According to TM, bcc vanadium metal has a density of states within about 0.2 eV of the Fermi level of 1.771 states/eV per atom and a mean Fermi velocity of 3.944 10⁵ m/s.
According to MVS, a (001) slab of CrNi2 (I4/mmm, No. 139) (21.3 Å thick) has a density of states within about 0.2 eV of the Fermi level of 1.184 states/eV per atom.
According to PBEsol, Ni12In2AlGa (I4/mmm) has a net magnetic moment of 0.2 μB/atom.
According to LDA, the (0001) surface of SiGe (P-6m2) (19.3 Å film, hydrogen-capped) has a calculated smallest direct gap of 0.539 eV.
At the r2SCAN level, the (010) surface of La2WMoC3 (Cm) (5.1 Å film) shows a calculated band gap of 0.0 eV.
According to r2SCAN, a cobalt dopant on an iron site (Co_Fe) in Sr3RuFe2O9 (P-3m1, No. 164) (sublattice concentration 1/6) has a density of states within about 0.4 eV of the Fermi level of 0.166 states/eV per atom, a spin polarisation near the Fermi level of 8.62 %, a net spin moment of the cell of 30.97 μB and a largest spin moment on one atom of 3.548 μB.
At the PBEsol+D3(BJ)+SOC level, a freestanding sheet of WSTe (R3m, No. 160) (1 ML) (remark: doubtful) shows an ionization energy of 5.8 eV.
At the PBEsol level, a (11-20) slab of chromium aluminium carbide (R3m, No. 160) (5.6 Å thick) shows a net magnetic moment of 0.5 μB/atom.
At the LDA level, a mercury dopant on a boron site (Hg_B) in chalcopyrite CuBS2 (sublattice concentration 1/10) (remark: doubtful: it includes the strain energy of another functional's geometry) shows a substitution energy of 2.2 eV.
At the PBEsol level, the (001) surface of TiPd4Ni3Ge4 (P-42m) (12.8 Å film) shows a density of states within about 0.2 eV of the Fermi level of 0.786 states/eV per atom, a spin polarisation near the Fermi level of 2.48 % and a largest spin moment on one atom of 0.117 μB.
According to HSEsol+SOC, the (100) surface of LaIrSbO (P4/nmm) (8.4 Å film) (remark: doubtful: it includes the strain energy of another functional's geometry) has a surface energy of 1.1 J/m2.
At the HSE06 level, CrAlF6 (R-3, No. 148) shows a net magnetic moment of 0.4 μB/atom.
According to r2SCAN+D3(BJ)-ATM, a bismuth dopant on a zirconium site (Bi_Zr) in scheelite-type zirconium orthogermanate (with 25% bismuth) (remark: doubtful: the cells may be in different spin or electronic states, so their differences needn't come from the stated change) has a net spin moment of the cell of 0.954 μB.
According to r2SCAN, a (101) slab of Mn2Fe2Co3 (I4/mmm, No. 139) (8.2 Å thick) has a work function of 3.9 eV.
According to N12, a (100) slab of Ca2Pt2Sn (Immm, No. 71) (4.4 Å thick) has a density of states within about 0.2 eV of the Fermi level of 0.819 states/eV per atom.
At the r2SCAN level, the (11-20) surface of In4PAs3 (R-3m) (7.9 Å film) shows a mean distance to the nearest neighbour of 2.669 Å, a distance between the film's outermost nuclei of 6.276 Å and a shortest distance between two atoms of 2.612 Å.
In the lab, GeTe (R3m) shows an optical gap of 0.8 eV (crystalline, approximate absorption edge, probably Burstein-shifted above the true gap). At the HSE06 level, germanium monotelluride (Fmmm, No. 69) shows a calculated band gap of 0.0 eV.
According to HSE06, InAl3PAs3 (Pm, No. 6) has a calculated widest gap near the Fermi level of 2.033 eV and a calculated gap between filled and empty levels of 2.033 eV.
According to vdW-DF-cx, Mg7Au (Fm-3m) (remark: doubtful) has a density of states within about 0.4 eV of the Fermi level of 0.485 states/eV per atom.
According to r2SCAN, a bromine dopant on a sulfur site (Br_S) (next to 1 Cd and 3 Hg) in MgCdHg6S8 (P-42m, No. 111) (sublattice concentration 1/16) has a substitution energy of 0.0 eV.
At the SG4 level, a (010) slab of RhPd5 (Cmmm, No. 65) (11.6 Å thick) (remark: doubtful: it includes the strain energy of another functional's geometry) shows a surface energy of 1.9 J/m2.
At the optPBE-vdW level, NbPt4Pd2 (C2/m, No. 12) (remark: doubtful: it includes the strain energy of another functional's geometry) shows a formation energy of -0.4 eV/atom.
According to SevenNet-0 (machine-learned potential), Mg6Se4TeS (Cm, No. 8) has a transverse speed of sound in a polycrystal of 2.338 km/s and an elastic Debye temperature of 258.9 K.
According to HSE06, the neutral indium vacancy (V_In) in Sc3Ir2In3 (P-62m, No. 189) (relative to the pure elements, supercell of 24 atoms) (remark: doubtful: it includes the strain energy of another functional's geometry) has a formation energy of 2.0 eV.